{"compound": "Ga2CO", "space_group": "P3m1", "system": "P substituting for C, 1 in 9", "method": "PET-MAD-S 1.6 (machine-learned potential)", "substitution energy [eV]": -1.6}